Hf2ZnB2 in Cmmm
functional: r²SCAN
volume: 13.0 Å³ per atom